Calculated properties

HISS predicts that an O vacancy with 2 N in place of 2 O beside it near the interface of orthorhombic HfO2(100) on amorphous SiO2 (in o-HfO2, 0.7 Å away from interface 1) (remark: one site in one model; shallow levels aren't counted; involves a charge at which two N have bonded as N2 or its anion; the defect moves or rebonds away from this site; includes a wider rearrangement of the stack; its depth differs with its charge) has a lowest-energy charge state with the Fermi level at the valence-band maximum of orthorhombic HfO2 of 6 e and a stable charge state (E_F at CBM of orthorhombic HfO2) of -2 e.